Calculations on Sr3TiTaO7 (strontium titanium tantalum oxide) (I4mm, #107) with r2SCAN meta-GGA yield an enthalpy of formation of -3.28 eV/atom.
With r2SCAN+rVV10, Reuss's bound at 300 K, we obtain for Dy5SnSe4 (dysprosium tin selenide) (I4/m, #87) a bulk modulus in the Reuss approximation at T = 300 K from the r2SCAN meta-GGA of 78.0 GPa.
Calculations on Cd4OSe3 (P-43m) with Boltzmann equation in the hybrid HSE06 yield a κ_L anisotropy (max/min) at 300 K from the HSE06 phonon BTE of 1.00, a κ_L along the lowest-κ direction at 300 K (HSE06, BTE) of 3.33 W/m·K, a HSE06 average phonon linewidth-to-frequency ratio at 300 K of 2.5 % and an average lattice thermal conductivity at 300 K from the Boltzmann transport equation (HSE06) of 3.33 W/m·K.
With r2SCAN+rVV10, we obtain for In4Bi3As (P-43m) a ρ of 6.85 g cm⁻³, a cohesive energy (E_coh) of 2.75 eV/atom and a Fermi-level density of states of 0.02 per eV per atom.
Calculations on ordered In0.75Ga0.25Te (I-42m, #121) with r2SCAN meta-GGA yield an atomic volume of 32.2 A^3/atom.
Calculations on In3VO6 (Ibca) with r2SCAN+U yield an enthalpy of formation of -2.05 eV/atom.
Calculations on the (012) face of Zr2NiP (zirconium nickel phosphide) (P21/m, #11) (no spin) with r2SCAN meta-GGA yield a surface energy σ of 1.69 J m⁻².
Calculations on the (201) face of Sc2MgSi2 (scandium magnesium silicide) (P4/mbm, #127) with r2SCAN meta-GGA yield an E_vac − E_F of 3.96 eV.
Calculations on Ta2NiAs (P21/m) with r2SCAN+rVV10 yield a calculated band gap of 0.00 eV.
With HSE06+D3, we obtain for 3R-ZrCl2 a net magnetization of 0.00 Bohr magnetons per atom.
Calculations on AlB2-type MnB2 with r2SCAN meta-GGA yield an enthalpy of formation of -0.34 eV/atom. Experimentally, it has a formation enthalpy of -0.325 eV/atom (hexagonal, 298.15 K).
Calculations on Ti2Cr2C3 (titanium chromium carbide) (C2/m, #12) (no spin) with r2SCAN meta-GGA yield an atomic volume of 10.4 A^3/atom.
Calculations on Ba2PtZn (R3m) with r2SCAN+rVV10 yield an atomic volume of 36.7 A^3/atom.
Calculations on intermetallic Y2ReAl3 (P63/mmc, #194) with Eliashberg theory (on r2SCAN's linear response, with PBEsol's spin-orbit correction) yield a r2SCAN electronic specific heat coefficient γ, including any spin-orbit correction of 6.89 mJ/(mol K²), a superconducting transition temperature from anisotropic Eliashberg theory in r2SCAN, including any correction for spin-orbit coupling of 0.0 K, a r2SCAN e-ph coupling parameter λ (incl. SOC correction, if any) of 0.27, an isotropic Eliashberg T_c (r2SCAN, SOC-corrected where applicable) of 0.0 K, a λ⟨ω²⟩ of 132 meV² and a logarithmic average phonon frequency ω_log in r2SCAN, including any spin-orbit correction of 17.9 meV.
With PBEsol, with the gap widened to HSE06's, we obtain for CdGeP2 chalcopyrite an electronic part of the relative permittivity after widening the bandgap to that of HSE06 of 10.2 and a static permittivity ε_s (HSE06-corrected band gap) of 12.6.
With HSE06 hybrid DFT, we obtain for ordered Na1.5Li0.5ThS3 (C2/m, #12) an atomic volume of 23.8 A^3/atom.
With PBEsol, from the optical spectrum, we obtain for La2NiP2 (P63/mmc) (wavelength: 633, thickness: 10) a free-carrier plasma frequency ω_p of 2.09 eV.
With r2SCAN+rVV10, we obtain for In2F3 (indium fluoride) (C2/m, #12) an atomic volume of 17.5 A^3/atom.
With r2SCAN meta-GGA, we obtain for intermetallic GdAu (Pm-3m, #221) a calculated band gap of 0.00 eV.
Calculations on RbCuPdSe5 (P21/m) with an optimally tuned hybrid (PBE-based, with a spin-orbit correction) yield a calculated E_g^dir − E_g (optimally tuned hybrid) of 0.06 eV.
With r2SCAN meta-GGA, we obtain for Li2TiGeO5 (P4/nmm, #129) a shear modulus of elasticity of 57 GPa and a Young's modulus E of 144 GPa.
With Boltzmann equation in r2SCAN+rVV10, with Si's mass set to 127.6, we obtain for SiTeS (P21/c, #14) (temperature: 300, mass of: Si, mass: 127.6) a four-phonon contribution to the total scattering rate of heat-carrying phonons at 300 K with one element's mass modified (BTE, r2SCAN) of 13.2 %, a phonon MFP at 50% κ_L accumulation at 300 K from the r2SCAN BTE with the atomic mass of one element modified of 25.0 nm, a BTE-calculated LTC along the a axis at 300 K using r2SCAN with one element assigned a different mass of 0.88 W/m·K, a b-axis lattice thermal conductivity at 300 K (BTE, r2SCAN) with the atomic mass of one element changed of 1.44 W/m·K and a lattice thermal conductivity along the c axis at 300 K (BTE, r2SCAN, one element's mass modified) of 2.67 W/m·K.
Calculations on the (10-11) face of NiAs-type PdSb with DFT (PBEsol) yield an E_vac − E_F of 4.68 eV.
With HSE06, on the structure from r2SCAN+rVV10, we obtain for Mg2Ga2Te2S3 (P-3m1, #164) a high-frequency dielectric constant (HSE06) of 6.29.